Calculated properties

Formula & Space group & Case & Theory & Result \\
\hline
hexagonal MgCu3B & P63/mmc & - & PET-OMAD-S (machine-learned potential) & C44 71.50 GPa; polycrystalline Poisson's ratio ν (Hill average) 0.300; longitudinal sound velocity vl (polycrystalline) 5.652 km/s; vt (polycrystal) 3.020 km/s; Debye temperature from elastic constants 441.3 K \\
InGa3AsSb3 & Cm & at 3 GPa & r2SCAN+SOC & volume per atom 22.3 Å3/atom \\